AsNb (space group No. 109), free-standing 0.69 nm thick (100) film, 4 atomic layers, with 2.4 Cl atoms/nm² adsorbed in an ordered layer on the top face, 300 K, current along [010] by r2SCAN (remark: not checked against measurements; a slightly lower magnetic state may exist) => conductance per unit width in the ballistic limit 2.74 G₀/nm, ballistic conductance normalised to cross-sectional area 0.306 ×10¹⁵ S/m², ballistic G/A as a fraction of the bulk value 6.07, bulk-normalized conductivity (CRTA, same τ as bulk) 2.82
near-interface V_O, a-Al2O3 on bixbyite In2O3(001), 4.1 Å into the amorphous Al2O3 from interface 2, at a site bonded to 3 Al by HISS (remark: one site in one model; a nearby site is lower; a lower state of another sort isn't counted; not converged with the cell's size; a lower structure may be missing; the same calculation in HSE06 missed its lab check) => effective correlation energy U_eff at charge state +1 -0.85 eV
amorphous In-Ga mixed oxide with a molar In-to-Ga ratio of 3:1, Ga atom (bonded to 4 O; 3.53 Å from the defect) at interstitial H (charge +1; as a hydroxyl; nearest metals Ga at 2.2 Å, In at 2.6 Å, In at 2.6 Å, In at 2.7 Å and In at 2.7 Å) by r2SCAN (remark: such values missed their lab check; a learned potential made the glass; the sign means little, as η is near 1) => quadrupole interaction constant C_Q of the ⁷¹Ga nucleus -8.9 MHz, asymmetry ηQ of the quadrupole coupling tensor 0.93
OH⁻-induced splitting of Zr(OH)3-OZr(OH)3 (ZrO2 model cluster) at its Zr–O bond under aqueous conditions, 4 further explicit waters, etchant at 1 mol/L, hydrolysis by r2SCAN-D4/SMD//B3LYP-D4 (remark: this method missed its lab check; the metal has fewer neighbors than in many solids, so may react far more easily than its film; the metal may hold too few waters; ωB97M-V's barriers on metals are below measured ones; forms with a further bridge, which can be much lower, were left out) => overall free-energy barrier ΔG‡ (25 °C, largest climb from the reactants or any earlier minimum) 39.2 kJ mol⁻¹, per-bond log10 TST rate (rate in s⁻¹) for 1 M etchant at T = 25 °C 5.9
Cl2 adsorbate on a clean bixbyite In2O3(111) slab, coverage 0.56 per nm², reacted: split into Cl (on O) and Cl (on In), 1 Cl-Cl bond opened by ωB97M-V//r2SCAN+rVV10 (remark: not checked against measurements; other products may be lower) => ΔE_ads, reactive, from the gas phase (exothermic < 0) -2.09 eV
H interstitial in amorphous Ga-Zn-O (Ga:Zn = 1:2), 156-atom sample no. 6 by HSE06 (remark: a learned potential made the glass; the activation energy is too high, to judge by measurements) => long-range migration enthalpy Em from the ground-state site, q = +1 1.19 eV
reaction Mo(CH2CHCH2)Cp(CO)2* → MoCp(CO)2* + CH2CHCH2* on Mo(321) precovered with 10.8 H per nm², 1.67 nm² cell by rev-vdW-DF2 (remark: this method missed its lab check on clean surfaces' barriers; the clean surface was searched harder than the layer; the clean surface's value is doubtful; it binds differently on the clean surface) => ΔEa,app (covered − clean), with gas-phase reference states 2.66 eV
HfO2 (space group Pca21), Si on Hf's site next to interstitial O, charge +1, spin 1/2, about C1 symmetry, nucleus: Hf with 7 O at 2.02 to 2.26 Å, 3.11 Å from the atom with the most spin by DD-PBE0 on HSE06 geometries (remark: the electron may be partly the host's own; the isotropic part lacks core polarization) => isotropic hyperfine coupling constant of ¹⁷⁷Hf 15.8 MHz, ¹⁷⁷Hf dipolar HFC A_dip (A∥ = A_iso + 2A_dip) 4.61 MHz
clean GaAs (110) facet, reaction NH3(g) → NH2* + H* (dissociative adsorption; NH2 goes to the Ga atom and H to the As atom) at two bonded surface atoms (bare Ga and bare As), 1.35 nm² cell by rev-vdW-DF2//r2SCAN+rVV10 (remark: not checked against measurements) => binding energy before reaction (negative if bound) -1.14 eV, energy of reaction, from isolated reactants to product -0.03 eV
CHCHCCHCHCHO_ads on rhodium (100) by optB88-vdW//rev-vdW-DF2 (remark: the same calculation in rev-vdW-DF2 missed its lab check) => formation energy relative to CH4(g), H2O(g) and H2(g) 5.03 eV
solid Hg(SiMe3)2, molecular crystal, space group Ccce, 4 formula units per primitive cell by rev-vdW-DF2 (remark: this method missed its lab check on differences between like compounds; melting and decomposition are ignored; this method overstates metal-organics' vapor pressures, on average over tenfold; a very soft mode may overstate the entropy and pressure; this functional's sublimation energies depend on the pseudopotentials) => log10 vapour pressure (Pa) at 25 °C 0.2, log10 vapour pressure (Pa) at 75 °C 2.4, log10 vapour pressure (Pa) at 125 °C 4.1, temperature giving 1 Torr saturation vapor pressure over the solid 341 K
Al3Ti (space group No. 139), added Ti atom, having taken the site of one Al, which it pushed off, D022 structure by r2SCAN (remark: a host atom left its site as it relaxed) => relaxation volume in a 256-site supercell 26.7 Å³, d_min(defect–Al) 2.47 Å